Simulation summary

revTPSS run on TiWSn4 (Fdd2) finished: density of states within about 0.4 eV of the Fermi level = 0.564 states/eV per atom
GGA-PBEsol run on Ti2CoNiSi2 (Pmn21), Hf substituting for Ti (site 2 of 2), 25% Hf finished: density of states within about 0.4 eV of the Fermi level = 0.691 states/eV per atom
GGA-PBEsol run on Hf2Zr2C3N (R-3m) finished: density of states within about 0.4 eV of the Fermi level = 0.166 states/eV per atom
r²SCAN run on Mg₃CuO₄ (Pm3̄m), Fe-on-Mg substitution (Fe_{Mg}), substituted fraction x = 1/12 finished: density of states within about 0.4 eV of the Fermi level = 0.201 states/eV per atom, spin polarisation near the Fermi level = -39.48 %, largest spin moment on one atom = 3.964 μB
AM05 run on Ti (Fm-3m), Hf substituting for Ti, 1 in 27 finished: density of states within about 0.4 eV of the Fermi level = 1.700 states/eV per atom
GGA-PBEsol run on Si4Ge3Sn (P3m1), As substituting for Ge (site 1 of 3), 1 in 12 finished: density of states within about 0.4 eV of the Fermi level = 0.181 states/eV per atom
GGA-PBEsol run on MnPdGe (P6̄2m) finished: density of states within about 0.4 eV of the Fermi level = 0.422 states/eV per atom, spin polarisation near the Fermi level = -39.72 %, largest spin moment on one atom = 3.325 μB
GGA-PBEsol run on vanadium mononitride (P6₃/mmc) finished: density of states within about 0.4 eV of the Fermi level = 0.398 states/eV per atom
GGA-PBE run on TiTaSi₄ (P2₁/m) finished: density of states within about 0.4 eV of the Fermi level = 0.425 states/eV per atom
LDA run on ordered Si₀.₅Ge₀.₂₅Sn₀.₂₅ (P3m1), Bi-on-Sn substitution (Bi_{Sn}) (next to 3 Ge and 1 Si), 25% Bi-doped (remark: doubtful) finished: density of states within about 0.4 eV of the Fermi level = 0.246 states/eV per atom
GGA-PBE run on face-centered cubic aluminium, neutral vacancy (V_{Al}), supercell size: 27 atoms (remark: doubtful: the k-mesh, or the interpolation on it, may be too coarse) finished: density of states within about 0.4 eV of the Fermi level = 0.364 states/eV per atom
GGA-PBE run on WC-type niobium mononitride, neutral N monovacancy (V_{N}), supercell size: 54 atoms finished: density of states within about 0.4 eV of the Fermi level = 0.199 states/eV per atom
r2SCAN+rVV10 run on ordered Hf₀.₅Zr₀.₅Fe₂ (P6̄m2), neutral Hf monovacancy (V_{Hf}), supercell size: 36 atoms finished: density of states within about 0.4 eV of the Fermi level = 0.600 states/eV per atom, spin polarisation near the Fermi level = -17.55 %, net spin moment of the cell = 41.51 μB, largest spin moment on one atom = 2.398 μB
r²SCAN run on A15 Zr3Sn (Pm-3n) finished: density of states within about 0.4 eV of the Fermi level = 1.228 states/eV per atom
SCAN run on NbNBr (P3m1) finished: density of states within about 0.4 eV of the Fermi level = 0.443 states/eV per atom
GFN1-xTB (tight binding) run on SnGe7 (Amm2), Tl substituting for Sn, 1 in 4 finished: density of states within about 0.4 eV of the Fermi level = 0.131 states/eV per atom
PBE+D3(BJ) run on 1T-tantalum(IV) sulfide, Bi-on-Ta substitution (Bi_{Ta}), 11.1% Bi-doped (remark: doubtful: the cells may differ in a second way, such as a distortion that only some of them made, so their differences needn't come from the stated change) finished: density of states within about 0.4 eV of the Fermi level = 0.314 states/eV per atom
GGA-PBEsol run on MgCu2O3 (Pmmn) finished: density of states within about 0.4 eV of the Fermi level = 0.367 states/eV per atom, spin polarisation near the Fermi level = 1.02 %, largest spin moment on one atom = 0.018 μB [experiment: ordered moment 0.32 μB (for Cu)]
rev-vdW-DF2 run on A15 Mo₃Pt finished: density of states within about 0.4 eV of the Fermi level = 0.975 states/eV per atom
GGA-PBE run on ordered LiMg₀.₅Zn₀.₅Ag₂ (R3̄m), neutral Mg on the Li site (Mg_{Li}), supercell size: 32 atoms finished: density of states within about 0.4 eV of the Fermi level = 0.292 states/eV per atom
r2SCAN+rVV10 run on NbWSSe3 (Pmm2), neutral W-on-S antisite, 24-atom cell (remark: doubtful: the cells may differ in a second way, such as a distortion that only some of them made, so their differences needn't come from the stated change) finished: density of states within about 0.4 eV of the Fermi level = 0.342 states/eV per atom
r²SCAN run on delta-tungsten mononitride, neutral interstitial B (Bᵢ), supercell size: 36 atoms finished: density of states within about 0.4 eV of the Fermi level = 0.406 states/eV per atom
optB86b-vdW run on Ti6AlTlN2 (Fm-3m), neutral Al vacancy, 40-atom cell (remark: doubtful: the average over energy may be far from the value at the Fermi level itself, and can even change the other way) finished: density of states within about 0.4 eV of the Fermi level = 0.957 states/eV per atom
vdW-DF run on rock-salt lanthanum monoarsenide (Fm3̄m), neutral interstitial O (Oᵢ), supercell size: 32 atoms finished: density of states within about 0.4 eV of the Fermi level = 0.114 states/eV per atom